| Formula | Case | Functional | Remark | Mean cation Bader charge in cation layer 7 (counted from the face with the higher vacuum level) [e] | Mean cation Bader charge in cation layer 8 (counted from the face with the higher vacuum level) [e] |
|---|---|---|---|---|---|
| t-ZrO₂ (100) slab in vacuum (P42/nmc, 8 cation layers) | indexed to lattice parameters 3.6, 3.6 and 5.2 Å, peroxo groups on both faces, from 3 added O per 37 Å² cell on each | r2SCAN+rVV10 | not checked against measurements; it may have no barrier to the lower form; only metastable | 2.66 | 2.63 |